crystal  system  functional  remark  result
interstitial Cu in amorphous SiO2  in charge state 0, mean value across supercells  DD-PBE0 on r²SCAN geometries  not checked against measurements; a learned potential made the glass  barrier to migrate 10 Å from its lowest site 0.55 eV
3C-SiC  carbon interstitial (C_{i}), 3C polytype, charge 0, spin 1, about D2d symmetry, nucleus: Si with 4 C at 1.78 to 1.89 Å, 1.78 Å from the atom with the most spin, mean of 4 alike  PBEsol on HSE06 geometries  not a gapped ground state in this method  net spin on the atom (in its Voronoi cell) 0.052 electrons
*CH2CHNH2 → *CHCHNH2 + *H on the Al/Ni-terminated NiAl(110) facet  -  harmonic transition-state theory on r²SCAN+rVV10//rev-vdW-DF2  the same calculation in rev-vdW-DF2 missed its lab check on barriers  log10 of the forward rate constant in s⁻¹ (200 °C) 7.4; log10 of the forward rate constant in s⁻¹ (300 °C) 8.3; log10 of the forward rate constant in s⁻¹ (400 °C) 8.9; log10 of the backward rate constant in s⁻¹ (300 °C, per site at unit coverages) 6.9; log10 of the reaction probability per collision from the gas (300 °C) -0.6
LaCl3(10-10)  reaction La(OiPr)2* + Cl* → La vacancy + LaCl(OiPr)2(g) at a top La atom (originally bonded to 8 Cl), 1.96 nm² cell  HSE06-D3(BJ)//r²SCAN+rVV10  not checked against measurements  desorption energy of the etch product 5.18 eV
MoCl4* + H* → MoCl3* + HCl* on Si-terminated tetragonal MoSi2(112)  -  RPBE//rev-vdW-DF2  the barrier may be too low, as DFT didn't follow the whole path  activation barrier from the separately adsorbed reactants 1.33 eV
CH3C(CH2)NC(CH3)N* on Cu(111)  -  r²SCAN+rVV10//rev-vdW-DF2  the same calculation in rev-vdW-DF2 missed its lab check  formation energy (against CH4(g), NH3(g) and H2(g)) 6.34 eV
benzotriazole adsorbed on bare C54-TiSi2(001)  undissociated, 0.64 molecules/nm²  rev-vdW-DF2  the thin slab distorts; the surface is metastable, as it has a lower form  shortest bond from adsorbate N to surface Ti 2.16 Å
O-loss channel forming SnF2⁻ in DEA to gaseous SnOF2  -  ωB97M-V//ωB97X-D3(BJ)  not checked against measurements  thermochemical threshold energy at 0 K 0.74 eV